First-principles data

crystal; symmetry; case; experimental value; theory; calculated electronic band gap [eV]
orthorhombic perovskite ScAlO3; -; -; -; r2SCAN0; 7.77
InAs; -; start: HSE06; band gap 0.36 eV (sphalerite, at Γ); GW (G₀W₀@HSE06); 0.64
orthorhombic CoGa3Si2O10; P21212; -; -; DFT-HSE06; 3.99
monoclinic Ca9Ge2S8; Cm; -; -; DFT-HSE06; 0.99
Cs8Li4Ga3AlAs8; C2; -; -; HSE06+D3; 1.42
tetragonal LiBe2BO4; I-42m; -; -; an optimally tuned hybrid; 10.48
monoclinic Lu7GeNb7WO32; P2; -; -; DD-RSH-CAM with spin-orbit coupling; 3.53
trigonal Lu17Ga18HfO53N; P3m1; -; -; DFT-HSE06; 3.46
orthorhombic MgSe; Cmmm; -; MgSe (zincblende, F-43m): band gap 4.0 eV; DD-r2SCANH with spin-orbit coupling; 3.25
GeSeCl2; Pna21; -; -; DFT-HSE06; 4.06
monoclinic Sr2Ag(BO3)2; C2/m; -; -; DFT-HSE06; 2.06
triclinic BeCN2; P-1; -; -; DFT-HSE06; 3.70
cubic TlMgF3; Fd-3m; -; -; DFT-HSE06; 1.56
rhombohedral Ti2InN; R-3m; -; Ti2InN (Cr2AlC type, P63/mmc): band gap 0 eV (a metal, no gap); DFT-r2SCAN; 0.00
monoclinic GeTa2O6; C2/c; -; -; r2SCANh; 3.32
monoclinic CaSn3F12; P21; -; -; DFT-HSE06; 4.88
cubic Cd3BeO4; P-43n; -; -; G0W0 with spin-orbit coupling; 1.53
triclinic Ag8In8AsTe7S7At; P1; no spin; -; HSEsol; 0.89
tetragonal MnU4N8; I4/mmm; -; -; DFT-HSE06; 0.23
AlZrNbO6; P321; -; -; DFT-HSE06; 4.85
orthorhombic AlSiCN; Pmn21; -; -; DFT-r2SCAN; 3.47
tetragonal ZnZr8N4; I4/m; -; -; DFT-r2SCAN; 0.00
tetragonal RbLaIr4Si4; P4/mmm; -; -; DFT-r2SCAN; 0.00
orthorhombic ordered In0.5Al1.5O3; Pna21; -; -; DFT-HSE06; 5.18